Calculated properties

Formula  Space group  System  Functional  Remark  Result
InN (indium nitride)  -  Zn_In  DD-RSH-CAM  -  dNN(Zn–N) at q = 0 2.00 Å; zinc displacement from the lattice site in the 0 charge state 0.37 Å; dNN(Zn–N) at q = -1 2.09 Å; zinc displacement from the lattice site in the -1 charge state 0.01 Å
α-silicon nitride  P31c, No. 159  Zn_i  HSE06 hybrid DFT  the guest may have taken a host atom's site  dNN(Zn–N) at q = -3 1.92 Å; dNN(Zn–N) at q = -4 1.96 Å